Computed values

r²SCAN+rVV10 gives P6_3/mmc Nb2GaC(0001) grown on R-3m RbLuSe2(0001) (remark: this method failed a lab check: work of separation) a work of separation of 0.39 J/m².

r²SCAN+rVV10 with HSE06 band edges predicts that a film of F-43m InP(110) on F-43m AlSb(110) (remark: this method missed its lab check) has a conduction offset (film less substrate) of -0.86 eV.

r²SCAN gives Ru in W at 700 K a free energy of segregation to grain boundaries of -1.352 eV, a segregation energy at the deepest site of -1.842 eV and a volume added per dissolved atom of -1.932 Å³.

r²SCAN+rVV10 gives Fm-3m Li2Te(111) grown on C2/m MnPS3(001) a work of separation of 0.23 J/m², a shortest distance across of 2.79 Å and an interface dipole of 0.07 eV.

HSE predicts that P-4m2 AlGaAs2(100) [zincblende (110)] on P-4m2 InGaP2(100) [zincblende (110)] (remark: not checked against measurements) has a valence offset (film less substrate) of 0.13 eV and a conduction offset (film less substrate) of 0.10 eV.

r²SCAN gives the InAs(110)–Pt5Ga3 interface an interface energy of 0.56 J/m².

r²SCAN+rVV10 gives Fm-3m SrF2(111) grown on 1L HfS2 (remark: this method missed its lab check) a static permittivity of the film's bulk crystal along the normal of 6.49 and an electronic permittivity of the film's bulk crystal along the normal of 2.18.

r²SCAN predicts that Ni3Pt on amorphous HfO2 (remark: a learned potential made the glass; this method failed a lab check: effective work function on HfO₂) has an effective work function of 4.544 eV.